Simulation summary

Crystal; Symmetry; Case; Functional; Remark; Surface energy [J/m²]
Ir3AlSi3; P4_12_12; (103) slab; r2SCAN meta-GGA; -; 1.78
TiMo2C2; R-3m; (01-15) slab; r2SCAN meta-GGA; -; 1.82
VW3; Pm-3n; (321) slab; r2SCAN meta-GGA; -; 3.52
(As2)(As4S4); P-4m2; (102) slab; r2SCAN+rVV10; -; 0.11
Li3InP2; P42/nmc; (201) surface; r2SCAN meta-GGA; -; 0.62
NiAs-type MgSe; -; (21-30) slab; r2SCAN meta-GGA; -; 0.67
Fe2MoO6; Pbcn; (130) slab; r2SCAN+U; perhaps lowered by a distortion; 0.79
MgZnSiO4; Pnma; (100) slab; r2SCAN meta-GGA; -; 1.19
Tl3TaO4; I-43m; (110) surface; r2SCAN meta-GGA; -; 0.05
Cs6MgTl6Ge6; R-3; (10-11) surface; r2SCAN meta-GGA; -; 0.14
BaBiFeTiO6; Pmc2_1; (001) slab; r2SCAN+U; may be polar; 1.17
Cs2GeCl2F2; Pnma; (201) slab; r2SCAN+rVV10; -; 0.20
GaSiAs; P212121; (101) surface; r2SCAN meta-GGA; may be polar; 0.79
Bi2O2Te; I4/mmm; (112) surface; r2SCAN meta-GGA; -; 0.38
K2PdP2; Cmcm; (110) slab; r2SCAN+rVV10; -; 0.38
K4MgBi2; R-3m; (10-17) slab; r2SCAN meta-GGA; -; 0.21
YAlTeO6; P-31c; (11-24) slab; r2SCAN meta-GGA; -; 1.41
LiPtGa; P-3m1; (01-12) slab; DFT (PBEsol); -; 1.15
Mg5V6O10F2; P4/mmm; (100) slab; r2SCAN+U; may be polar; 1.19
ScMgZn2; Fm-3m; (211) slab; r2SCAN meta-GGA; -; 1.40
Mg4MnTe4S; I-4; (210) slab; r2SCAN+rVV10; -; 0.51
TiAl9; Cmmm; (151) slab; r2SCAN meta-GGA; -; 1.04
CSe2; I-42d; (110) slab; r2SCAN+rVV10; -; 0.22
K2CuHgSiAs3; Pm; (011) slab; r2SCAN+rVV10; -; 0.42
Te2Se; P2_12_12; (010) slab; r2SCAN meta-GGA; -; 0.07
Tm3O4F; R-3m; (0001) slab; r2SCAN meta-GGA; -; 0.45
MgIr2O4; Fd-3m; (311) slab; r2SCAN meta-GGA; -; 1.54
Li4Ag2Te3; P-3m1; (01-12) slab; r2SCAN+D4; -; 0.37
MnNiSn; Cmcm; (130) slab; r2SCAN meta-GGA; -; 1.22
Zn2BiSb3; P4_1; (110) slab; r2SCAN meta-GGA; -; 0.48
TlNbI3BrCl2; P1; (110) slab; r2SCAN+rVV10; may be polar; 0.18
Sc4HfP5; P63/mmc; (10-13) surface; r2SCAN meta-GGA; -; 1.52